Simulation summary

hydroxylated m-ZrO2(-111) with 4.5 × 10¹⁴ bridging OH/cm², full inhibitor layer of butanal (bound by butanal + H* → C4H9O*), surface cell area 1.33 nm², 3.0 molecules nm⁻² by r²SCAN+rVV10 => average C-O bond length to the surface 1.37 Å, average O-Zr bond length to the surface 2.34 Å, average C-Zr bond length to the surface 2.83 Å, Bader charge of the largest adsorbed moiety of a molecule, averaged over the molecules 0.57 e, dipole moment change per cell with respect to the uninhibited surface (positive end outward = positive) 0.45 e Å
amorphous SiO2 with 4.1 OH per 100 Å² of surface, full inhibitor layer of 1-hexyne (bound by BuCCH + H* → C6H11*), surface cell area 1.45 nm², 3.4 molecules nm⁻² by r²SCAN+rVV10 (remark: one patch of a glass that a learned potential made; the slab has a lower form; this layer may not form) => average C-O bond length to the surface 1.38 Å, Bader charge of the largest adsorbed moiety of a molecule, averaged over the molecules 0.62 e, dipole moment change per cell with respect to the uninhibited surface (positive end outward = positive) 0.65 e Å